According to PBEsol+D3, the (010) surface of SrTeO4 (P2/c) (12.1 Å film) has an electron affinity (EA) of 3.45 eV.
At the PET-OMAD-S (machine-learned potential) level, a (100) slab of CaPtAuAl2 (P4/nmm) (4.3 Å thin film) shows a surface energy σ of 0.99 J/m^2.
According to HSE, Hf9BiSi5 (C2/m) (widely separated impurity pair) (remark: doubtful: it includes the strain energy of another functional's geometry) has an E(pair) − E(isolated defects) of -0.062 eV.
At the r²SCAN+SOC level, a (100) slab of CsAlH2 (Cmcm) (5.9 Å thin film) shows an electron affinity (EA) of 0.83 eV.
At the HSE level, a (11-20) slab of HgZnS2 (R3m) (4.0 Å thin film) shows an ionization potential (IP) of 6.50 eV.
At the DFT-LDA level, the neutral B interstitial in Ti2InN (R3m) (supercell size: 28 atoms, reference: pure elements) (remark: doubtful: it includes the strain energy of another functional's geometry) shows an E_f of 1.71 eV.
According to r²SCAN, a neutral vacant Pd site in PdF3 (R-3c) (32 atoms per supercell) has a D(E) averaged from about 0.4 eV below to about 0.4 eV above E_F of 0.743 states/eV per atom.
According to PET-MAD-S 1.6 (machine-learned potential), Ga at the Ge position (site 1 of 2) in La8Ge5Bi (I-4) (1 out of 10) has a ΔE_sub of 1.18 eV.
At the r²SCAN level, Sc6HfZrO2 (Cm) shows a transverse elastic wave velocity in the polycrystal of 3.127 km/s and an elastic Debye temperature θ_D of 388.0 K.
According to HSE12, vanadium at the Ti position (next to 2 As, 3 Ga and 10 Ti) in Ti10Ga3As3 (P-62m) (1 out of 20) has a largest single-site spin moment (m_max) of 2.133 μB.
According to r²SCAN, a (101) slab of Fe5Co3Pd2 (P4/mmm) (10.8 Å thin film) has a D(E) averaged from about 0.2 eV below to about 0.2 eV above E_F of 0.436 states/eV per atom and an electron spin polarization in an energy window around E_F of -37.82 %.
At the PBEsol+DMFT level, TiMnSb (Pnma) shows a largest local d moment surviving at long times in the paramagnet of 2.807 μB and a max. d-shell μ_inst of 3.156 μB.
At the AM05 level, Ta at the Sn position in chalcopyrite-type ZnSnSb2 (1 out of 8) shows a calculated energy of the lowest unoccupied state relative to the highest occupied state of 0.000 eV.
According to HSE, a neutral vacant O site (next to 1 Al, 1 Mn and 1 W) in Al2MnWO8 (Cmmm) (48 atoms per supercell) (remark: doubtful) has a calculated widest band gap in the vicinity of the Fermi level of 1.425 eV.
At the r²SCAN level, Nb8CuNi3Al12 (R-3m) shows an E_form of -0.55 eV per atom.
According to GGA-PBEsol, a (100) film of K2CaBr4 (around 12 Å in thickness, indices relative to the ordered structure's axes, outermost Br exchanged for Cl) has an ionization potential (IP) of 5.95 eV.
In the lab, CdSe (phase not stated) shows a band gap of 1.73 eV (bulk macrocrystals). According to HSE12s, rock salt CdSe has a calculated widest band gap in the vicinity of the Fermi level of 0.477 eV and a calculated energy of the lowest unoccupied state relative to the highest occupied state of 0.477 eV.
According to r²SCAN+SOC, Sn3Te (P4/mmm) has a D(E) averaged from about 0.4 eV below to about 0.4 eV above E_F of 0.418 states/eV per atom.
According to BLYP, vanadium at the Cr position in Cr2Rh (Fd-3m) (1 out of 16) has a D(E) averaged from about 0.4 eV below to about 0.4 eV above E_F of 0.894 states/eV per atom.
At the r²SCAN level, a (110) film of Cs2TlMnCl6 (around 8 Å in thickness, indices relative to the ordered structure's axes, outermost Cl exchanged for I) shows a calculated energy gap of 0.00 eV.
According to MACE-MPA-0 (machine-learned potential), K3Rb2AuO2Te (P-4m2) has a bulk elastic modulus of 24 GPa.
At the HSE level, the (010) surface of Mg2GeSiN4 (Pmn21) (11.4 Å film) shows a surface energy σ of 1.47 J/m^2.
According to PET-OMat-S (machine-learned potential), Nb4Ru4C3N (I4mm) has a cell volume per atom of 12.4 Å3/atom.
At the HSEsol level, a (100) slab of ZnAlNO (Pca2_1) (13.7 Å thin film) shows a calculated minimum direct energy gap of 3.029 eV.
At the PET-OMat-S (machine-learned potential) level, a neutral vacant Sb site in Cs4RbCuSb2 (R-3m) (supercell size: 32 atoms, reference: pure elements) shows an E_f of 2.74 eV.
At the r²SCAN+rVV10 level, Y at the vanadium position in L12 VPd3 (1 out of 8) shows a D(E) averaged from about 0.4 eV below to about 0.4 eV above E_F of 0.785 states/eV per atom, an electron spin polarization in an energy window around E_F of 55.91 %, a total spin magnetic moment of the cell of 10.04 μB and a largest single-site spin moment (m_max) of 1.766 μB.
At the rMS-RPBEl level, Br at the Se position (6-fold site) in Bi3Se4 (R-3m) (1 out of 16) shows a D(E) averaged from about 0.4 eV below to about 0.4 eV above E_F of 0.406 states/eV per atom.
According to HSE, a neutral vacant Zn site (site 4 of 4) in Rh2PdZn9 (P4/mmm) (supercell size: 48 atoms, reference: pure elements) (remark: doubtful: it includes the strain energy of another functional's geometry) has an E_f of 0.90 eV.
At the HSE level, CaPdAuAg (I-4m2) shows a D(E) averaged from about 0.4 eV below to about 0.4 eV above E_F of 0.230 states/eV per atom.
According to HSE, RbKCd2As2 (P-3m1) has a calculated minimum direct energy gap of 0.405 eV.
According to r²SCAN, the neutral Cu interstitial in BaSrGa4O8 (P-31m) (42 atoms per supercell) has a maximum host-atom displacement of 0.415 Å.
According to r²SCAN+SOC, a (010) slab of La2PtGa (P2_1/m) (6.5 Å thin film) has a D(E) averaged from about 0.2 eV below to about 0.2 eV above E_F of 0.980 states/eV per atom.